First-principles data

According to r2SCAN ΔSCF, an In atom (with a share of the trapped electrons; neighbours O at 2.08, 2.15 and 2.33 Å; nearest metal Zn at 2.64 Å; 1.46 Å from the defect) at an O vacancy holding one H (charge -1; as H on metal; the missing O was bonded to 1 In, 1 Ga and 1 Zn; nearest metals In at 1.5 Å, Ga at 1.7 Å, Zn at 1.9 Å, Zn at 3.4 Å and Zn at 3.4 Å) in low-density a-InGaZnO₄ (ρ = 5.24 g/cm³) (remark: not checked against measurements; a learned potential made the glass; metals trap two of the electrons, and in HSE06 such forms are almost never as stable as charge +1; without the cell's charged background, about 0.2 eV higher per unit of positive charge) has an indium 3d core-level binding energy minus its mean value in the film without defects of -0.42 eV.